Relaxed structures from a DFT study of S on C's site at the Si core of the 90° Shockley partial in SiC (F-43m)

They can include metastable forms and reference structures, such as a clean host or a free molecule. Learned potentials proposed many of the starting structures, and made any amorphous part.

The defect in the dipole's cell (C287SSi288, charge -2), relaxed in r2SCAN:
576
Lattice="15.0888 -15.1411 0.0158 16.9147 15.1411 -0.0209 0 0 12.3218" pbc="T T T"
C 15.709 -12.926 0.013
Si 17.457 -12.282 0.014
C 12.055 -10.417 0.011
Si 13.834 -9.774 0.011
C 8.44 -7.895 0.017
C 13.819 -7.881 0.008
C 15.638 -5.361 0.003
C 20.923 -5.379 0.004
Si 22.695 -4.784 0.02
Si 6.591 -4.716 0.012
Si 12.078 -4.712 0.005
Si 17.426 -4.729 0.002
C 22.749 -2.899 0.023
C 27.841 -2.915 0.01
C 6.516 -2.814 0.008
C 12.178 -2.814 0.006
Si 2.864 -2.203 0.013
Si 14.028 -2.189 0.004
C 2.615 -0.311 0.038
Si 0.807 0.322 0.009
Si 6.038 0.362 0.011
C 27.269 2.155 0.009
Si 29.042 2.83 -0.004
Si 12.854 2.917 -0.007
C 18.162 4.737 -0.003
C 23.551 4.676 0.029
C 12.877 4.778 0
Si 25.351 5.324 0.005
Si 14.642 5.387 -0.001
Si 19.954 5.352 0.003
C 9.339 7.25 -0.007
C 14.638 7.262 0.004
C 19.966 7.251 0.003
Si 11.105 7.858 0.016
Si 16.402 7.889 -0.001
Si 21.753 7.879 0.01
C 11.078 9.719 0.046
C 16.359 9.777 -0.003
C 21.723 9.783 -0.002
Si 12.824 10.357 0.006
Si 18.122 10.405 -0.005
C 18.023 12.297 -0.012
Si 14.466 12.907 -0.014
Si 10.985 0.508 0.098
Si 23.544 2.753 0.065
Si 24.519 -2.323 0.171
C 25.056 -0.5 0.607
Si 8.855 0.6 0.901
C 26.589 -0.494 1.32
C 8.47 2.327 1.446
C 14.738 -10.405 1.55
C 20.033 -10.367 1.53
Si 16.503 -9.767 1.547
C 11.126 -7.894 1.547
C 16.487 -7.882 1.544
C 21.775 -7.88 1.535
Si 12.921 -7.252 1.549
Si 23.545 -7.288 1.547
Si 18.257 -7.246 1.543
C 18.287 -5.367 1.541
C 7.526 -5.338 1.546
C 12.957 -5.349 1.547
Si 20.06 -4.751 1.542
Si 9.345 -4.709 1.517
Si 14.764 -4.723 1.544
C 20.145 -2.868 1.537
C 9.363 -2.785 1.459
C 14.873 -2.833 1.543
Si 16.691 -2.199 1.536
Si 11.315 -2.14 1.53
C 22.174 -0.384 1.489
C 16.949 -0.313 1.519
Si 18.77 0.315 1.494
Si 30.171 0.312 1.516
C 3.264 2.226 1.537
C 13.678 2.245 1.536
C 18.97 2.201 1.525
Si 20.799 2.801 1.531
Si 4.983 2.906 1.517
Si 15.454 2.866 1.534
Si 10.233 2.977 1.514
C 20.848 4.703 1.542
C 26.245 4.66 1.54
C 10.229 4.814 1.529
C 15.51 4.75 1.538
Si 6.698 5.409 1.504
Si 12.005 5.399 1.538
Si 17.286 5.372 1.538
C 17.292 7.263 1.54
Si 13.753 7.88 1.546
Si 19.07 7.885 1.541
C 13.712 9.756 1.549
C 19.031 9.783 1.537
Si 15.461 10.396 1.538
Si 20.808 10.411 1.537
C 15.366 12.283 1.528
Si 17.104 12.928 1.527
C 16.886 14.821 1.524
C 13.053 -12.935 1.55
Si 14.813 -12.292 1.553
Si 11.13 -9.807 1.553
Si 7.534 -7.26 1.557
C 23.538 -5.442 1.557
Si 25.288 -4.836 1.624
C 3.807 -2.826 1.557
Si 21.92 -2.271 1.553
Si 26.961 -2.33 1.557
Si 5.584 -2.177 1.561
C 5.351 -0.275 1.617
C 11.803 -0.269 1.567
Si 3.478 0.339 1.569
Si 13.554 0.352 1.551
Si 26.268 2.725 1.555
Si 22.653 5.317 1.569
C 22.659 7.233 1.551
C 11.991 7.256 1.553
C 25.26 -2.994 1.716
C 24.386 2.104 1.658
Si 23.919 0.231 1.87
S 9.163 -0.344 2.874
Si 8.427 -2.476 3.046
C 29.277 -0.336 3.015
Si 21.341 0.268 3.017
Si 27.399 0.264 2.967
Si 7.587 2.948 3.005
C 7.588 4.798 3.035
C 15.716 -12.927 3.092
Si 17.464 -12.284 3.094
C 12.05 -10.424 3.09
C 17.396 -10.402 3.086
Si 13.831 -9.779 3.087
Si 19.149 -9.756 3.08
C 8.437 -7.899 3.098
C 13.819 -7.885 3.086
C 19.129 -7.887 3.08
Si 15.602 -7.25 3.085
Si 20.892 -7.27 3.076
Si 10.233 -7.245 3.086
C 15.638 -5.363 3.082
C 20.899 -5.415 3.082
C 10.252 -5.325 3.075
Si 22.665 -4.843 3.091
Si 6.606 -4.722 3.097
Si 12.068 -4.704 3.086
Si 17.423 -4.731 3.078
C 22.672 -3.019 3.089
C 27.844 -2.901 3.105
C 6.544 -2.781 3.099
C 12.149 -2.798 3.09
C 17.53 -2.845 3.076
Si 2.857 -2.207 3.093
Si 14.023 -2.184 3.083
Si 19.321 -2.22 3.076
C 2.623 -0.312 3.091
C 14.329 -0.308 3.103
C 19.551 -0.335 3.054
Si 0.819 0.323 3.075
Si 16.126 0.328 3.081
Si 11.185 0.519 3.09
C 16.301 2.217 3.074
C 21.663 2.154 3.095
C 27.244 2.161 3.068
C 5.834 2.34 3.067
C 11.071 2.343 3.062
Si 18.097 2.842 3.07
Si 29.031 2.82 3.064
Si 12.852 2.913 3.075
C 18.164 4.734 3.077
C 23.548 4.672 3.129
C 12.874 4.777 3.079
Si 19.957 5.349 3.083
Si 25.35 5.319 3.088
Si 9.35 5.409 3.068
Si 14.643 5.387 3.079
C 19.966 7.249 3.081
C 9.338 7.258 3.079
C 14.637 7.261 3.084
Si 11.109 7.854 3.1
Si 16.401 7.889 3.081
Si 21.754 7.872 3.087
C 11.088 9.704 3.129
C 16.357 9.775 3.078
C 21.728 9.785 3.08
Si 12.824 10.36 3.095
Si 18.119 10.402 3.076
C 18.019 12.294 3.069
Si 14.461 12.916 3.06
Si 6.01 0.488 3.219
Si 23.532 2.754 3.187
Si 24.353 -2.348 3.267
C 23.846 -0.515 3.732
C 22.306 -0.502 4.404
Si 8.024 0.579 4.416
C 13.038 -12.939 4.626
Si 14.806 -12.298 4.63
C 14.734 -10.408 4.629
C 20.033 -10.366 4.626
Si 11.147 -9.785 4.632
Si 16.501 -9.77 4.627
C 11.136 -7.881 4.627
C 16.485 -7.886 4.624
C 21.777 -7.879 4.616
Si 7.535 -7.258 4.643
Si 18.253 -7.251 4.619
Si 23.546 -7.279 4.635
Si 12.928 -7.244 4.625
C 18.281 -5.374 4.62
C 23.54 -5.426 4.643
C 7.531 -5.335 4.639
C 12.961 -5.348 4.62
Si 20.055 -4.763 4.621
Si 9.351 -4.706 4.627
Si 14.764 -4.726 4.621
C 20.132 -2.892 4.618
C 3.787 -2.846 4.632
C 9.368 -2.774 4.633
C 14.877 -2.837 4.619
Si 21.902 -2.328 4.61
Si 26.956 -2.273 4.635
Si 5.545 -2.18 4.644
Si 16.694 -2.197 4.616
Si 11.282 -2.147 4.638
C 26.734 -0.382 4.551
C 16.95 -0.315 4.619
Si 3.414 0.329 4.649
Si 18.748 0.317 4.601
Si 30.15 0.309 4.574
Si 13.49 0.362 4.638
C 3.258 2.225 4.623
C 13.665 2.244 4.619
C 18.957 2.206 4.615
C 8.456 2.348 4.557
Si 20.781 2.817 4.621
Si 26.339 2.804 4.64
Si 4.981 2.91 4.62
Si 10.223 2.934 4.61
Si 15.448 2.859 4.615
C 15.506 4.746 4.618
C 20.843 4.714 4.627
C 26.28 4.705 4.624
C 10.223 4.787 4.608
Si 22.647 5.329 4.65
Si 6.701 5.404 4.588
Si 11.998 5.387 4.623
Si 17.285 5.369 4.618
C 11.989 7.248 4.636
C 22.657 7.242 4.633
C 17.29 7.258 4.62
Si 13.752 7.874 4.626
Si 19.067 7.878 4.621
C 13.714 9.748 4.628
C 19.026 9.774 4.617
Si 15.46 10.396 4.618
Si 20.801 10.4 4.62
C 15.365 12.287 4.606
Si 17.104 12.928 4.606
C 16.887 14.824 4.588
Si 25.297 -4.825 4.683
C 25.274 -2.973 4.741
C 5.165 -0.299 4.685
C 11.617 -0.249 4.69
C 24.559 2.137 4.743
Si 24.987 0.258 4.956
C 7.798 -0.29 6.028
Si 21.515 0.26 6.049
Si 8.309 -2.159 6.112
Si 19.332 -2.219 6.149
C 19.64 -0.338 6.101
C 29.359 -0.339 6.13
Si 16.109 0.33 6.148
Si 27.565 0.263 6.085
C 21.695 2.155 6.138
C 5.877 2.255 6.147
Si 7.589 2.955 6.119
C 7.58 4.801 6.127
Si 9.35 5.401 6.148
Si 14.466 12.907 6.147
C 15.709 -12.926 6.172
Si 17.457 -12.282 6.173
C 12.055 -10.417 6.173
C 17.395 -10.397 6.166
Si 13.834 -9.774 6.172
Si 19.146 -9.739 6.158
C 8.441 -7.894 6.182
C 13.819 -7.881 6.167
C 19.134 -7.868 6.16
Si 10.237 -7.252 6.17
Si 15.602 -7.25 6.163
Si 20.903 -7.251 6.159
C 15.638 -5.361 6.162
C 20.923 -5.38 6.163
C 10.263 -5.342 6.158
Si 22.695 -4.784 6.181
Si 6.591 -4.716 6.177
Si 12.08 -4.712 6.157
Si 17.426 -4.729 6.162
C 22.749 -2.9 6.184
C 27.841 -2.916 6.171
C 6.514 -2.815 6.172
C 12.179 -2.815 6.151
C 17.533 -2.843 6.157
Si 2.861 -2.205 6.18
Si 14.027 -2.191 6.156
C 2.611 -0.312 6.196
C 14.31 -0.306 6.162
Si 0.805 0.321 6.168
Si 6.015 0.355 6.204
C 16.293 2.218 6.157
C 27.269 2.155 6.17
C 11.085 2.351 6.153
Si 18.091 2.846 6.154
Si 23.544 2.753 6.227
Si 29.042 2.83 6.157
Si 12.843 2.909 6.158
C 18.161 4.736 6.16
C 23.551 4.676 6.191
C 12.873 4.773 6.162
Si 25.351 5.324 6.168
Si 14.639 5.384 6.16
Si 19.953 5.352 6.165
C 9.339 7.25 6.156
C 14.636 7.26 6.166
C 19.966 7.25 6.164
Si 11.105 7.858 6.179
Si 16.401 7.888 6.161
Si 21.753 7.878 6.17
C 11.078 9.719 6.208
C 16.358 9.775 6.159
C 21.723 9.782 6.161
Si 12.824 10.356 6.168
Si 18.12 10.404 6.158
C 18.02 12.296 6.152
Si 24.519 -2.323 6.333
Si 10.922 0.502 6.289
C 25.056 -0.5 6.768
Si 8.831 0.51 7.343
C 26.59 -0.494 7.481
C 9.401 -2.741 7.615
C 22.175 -0.383 7.65
C 8.457 2.324 7.63
C 13.053 -12.936 7.711
Si 14.812 -12.292 7.714
C 14.738 -10.404 7.71
C 20.03 -10.364 7.688
Si 11.131 -9.805 7.715
Si 16.503 -9.767 7.706
C 11.129 -7.892 7.711
C 16.487 -7.882 7.704
C 21.773 -7.877 7.696
Si 12.924 -7.251 7.708
Si 23.544 -7.287 7.709
Si 7.543 -7.24 7.722
Si 18.257 -7.246 7.702
C 18.287 -5.367 7.701
C 23.538 -5.441 7.718
C 7.544 -5.305 7.712
C 12.958 -5.348 7.705
Si 20.06 -4.751 7.702
Si 9.36 -4.675 7.676
Si 14.765 -4.723 7.703
C 20.145 -2.868 7.697
C 3.814 -2.819 7.722
C 14.873 -2.833 7.702
Si 21.92 -2.27 7.714
Si 26.961 -2.331 7.718
Si 5.598 -2.157 7.737
Si 16.691 -2.202 7.695
Si 11.334 -2.145 7.68
C 11.764 -0.29 7.74
C 16.947 -0.315 7.682
Si 3.462 0.342 7.732
Si 13.513 0.335 7.713
Si 18.769 0.314 7.656
Si 30.17 0.312 7.676
C 3.259 2.229 7.696
C 13.658 2.227 7.698
C 18.971 2.201 7.687
Si 26.269 2.726 7.716
Si 20.8 2.803 7.693
Si 4.978 2.91 7.679
Si 15.439 2.857 7.697
Si 10.213 2.955 7.685
C 15.501 4.742 7.7
C 20.851 4.708 7.704
C 26.247 4.662 7.702
C 10.224 4.802 7.695
Si 22.657 5.325 7.73
Si 6.695 5.412 7.668
Si 11.996 5.388 7.701
Si 17.281 5.368 7.699
C 11.988 7.249 7.715
C 22.666 7.247 7.713
C 17.291 7.26 7.702
Si 13.749 7.875 7.707
Si 19.071 7.887 7.703
C 13.71 9.752 7.71
C 19.035 9.785 7.699
Si 15.459 10.394 7.7
Si 20.814 10.421 7.7
C 15.365 12.281 7.689
Si 17.102 12.927 7.69
C 16.884 14.821 7.684
Si 25.288 -4.836 7.786
C 5.31 -0.265 7.786
C 24.387 2.105 7.82
C 25.259 -2.994 7.877
Si 23.92 0.232 8.032
C 9.11 -0.279 9.053
Si 27.4 0.264 9.128
C 17.394 -10.4 9.247
Si 13.832 -9.778 9.249
Si 19.147 -9.754 9.241
C 13.82 -7.884 9.247
C 19.128 -7.885 9.241
Si 20.89 -7.268 9.237
Si 10.235 -7.235 9.247
Si 15.603 -7.25 9.246
C 15.638 -5.362 9.243
C 20.898 -5.412 9.243
C 10.254 -5.307 9.234
Si 12.075 -4.701 9.247
Si 17.424 -4.732 9.239
C 22.672 -3.018 9.25
C 17.53 -2.846 9.237
Si 14.023 -2.188 9.244
Si 19.321 -2.22 9.236
Si 8.599 -2.113 9.188
C 19.552 -0.335 9.214
C 29.277 -0.336 9.176
Si 0.814 0.323 9.237
Si 16.118 0.327 9.24
Si 21.342 0.269 9.177
Si 10.888 0.356 9.245
C 11.025 2.246 9.218
C 16.296 2.215 9.234
C 27.245 2.161 9.229
C 5.822 2.355 9.229
Si 18.095 2.843 9.23
Si 29.032 2.82 9.225
Si 12.805 2.863 9.233
Si 7.58 2.957 9.174
C 12.852 4.742 9.24
C 18.165 4.737 9.237
C 7.581 4.807 9.2
Si 25.353 5.325 9.249
Si 9.346 5.407 9.23
Si 14.626 5.367 9.239
Si 19.961 5.358 9.244
C 14.629 7.248 9.245
C 9.337 7.257 9.24
C 19.977 7.263 9.242
Si 16.397 7.883 9.242
Si 21.77 7.899 9.248
C 16.356 9.771 9.239
C 21.758 9.825 9.24
Si 18.119 10.402 9.237
C 18.019 12.294 9.23
Si 14.46 12.916 9.221
C 15.713 -12.926 9.253
Si 17.46 -12.282 9.255
C 12.052 -10.424 9.251
C 8.442 -7.889 9.26
Si 22.664 -4.842 9.252
Si 6.648 -4.646 9.258
C 27.844 -2.902 9.266
C 12.157 -2.801 9.252
C 6.639 -2.672 9.256
Si 2.858 -2.203 9.255
C 2.613 -0.309 9.255
C 14.311 -0.306 9.261
C 21.664 2.156 9.256
Si 23.534 2.758 9.348
C 23.55 4.679 9.29
Si 11.107 7.851 9.261
C 11.087 9.702 9.29
Si 12.823 10.359 9.256
Si 24.353 -2.348 9.428
Si 5.998 0.502 9.372
C 23.846 -0.514 9.893
Si 8.098 0.511 10.369
C 22.306 -0.502 10.565
C 26.734 -0.381 10.712
Si 30.149 0.309 10.737
C 8.442 2.32 10.708
Si 6.696 5.411 10.748
C 13.038 -12.939 10.787
Si 14.806 -12.297 10.792
C 14.734 -10.408 10.79
C 20.03 -10.361 10.789
Si 11.148 -9.783 10.792
Si 16.502 -9.769 10.789
C 11.138 -7.878 10.785
C 16.485 -7.885 10.786
C 21.775 -7.874 10.778
Si 18.253 -7.251 10.781
Si 23.545 -7.277 10.795
Si 7.542 -7.241 10.801
Si 12.93 -7.243 10.788
C 18.281 -5.373 10.782
C 23.54 -5.425 10.803
C 7.546 -5.307 10.796
C 12.962 -5.347 10.785
Si 20.054 -4.763 10.782
Si 25.297 -4.824 10.844
Si 9.361 -4.673 10.786
Si 14.765 -4.725 10.784
C 20.132 -2.891 10.779
C 3.8 -2.834 10.788
C 14.877 -2.836 10.783
C 9.399 -2.738 10.785
Si 21.901 -2.327 10.771
Si 26.955 -2.273 10.795
Si 5.567 -2.154 10.79
Si 11.295 -2.153 10.812
Si 16.695 -2.199 10.779
C 5.155 -0.283 10.842
C 11.609 -0.266 10.835
C 16.95 -0.316 10.775
Si 3.411 0.334 10.81
Si 18.748 0.316 10.759
Si 13.47 0.35 10.793
C 3.253 2.229 10.785
C 13.652 2.231 10.775
C 18.958 2.207 10.774
Si 20.782 2.82 10.781
Si 26.34 2.805 10.801
Si 4.975 2.915 10.78
Si 10.207 2.912 10.751
Si 15.439 2.853 10.773
C 15.501 4.741 10.778
C 20.846 4.719 10.787
C 26.281 4.706 10.784
C 10.218 4.774 10.765
Si 22.65 5.336 10.81
Si 11.991 5.378 10.782
Si 17.283 5.368 10.778
C 11.987 7.241 10.796
C 17.29 7.258 10.78
C 22.664 7.254 10.793
Si 13.749 7.87 10.786
Si 19.07 7.882 10.781
C 13.712 9.745 10.789
C 19.032 9.779 10.776
Si 15.459 10.395 10.778
Si 20.81 10.414 10.778
C 15.364 12.286 10.767
Si 17.104 12.928 10.767
C 16.886 14.824 10.751
C 25.274 -2.973 10.902
C 24.56 2.139 10.904
Si 24.988 0.258 11.116
C 7.798 -0.295 12.069
Si 21.515 0.26 12.21
Si 27.565 0.263 12.246
Si 7.582 2.958 12.248
C 17.395 -10.397 12.33
Si 19.146 -9.739 12.322
C 19.134 -7.868 12.323
Si 10.236 -7.251 12.326
Si 15.602 -7.25 12.326
Si 20.903 -7.249 12.321
C 10.261 -5.341 12.314
C 17.533 -2.842 12.319
Si 8.313 -2.158 12.254
Si 19.332 -2.219 12.31
C 14.316 -0.303 12.314
C 19.64 -0.337 12.26
C 29.359 -0.339 12.292
Si 16.113 0.331 12.304
C 16.295 2.219 12.313
C 21.695 2.155 12.298
C 5.876 2.258 12.307
C 11.097 2.359 12.307
Si 18.093 2.847 12.314
C 7.58 4.802 12.282
Si 9.35 5.401 12.301
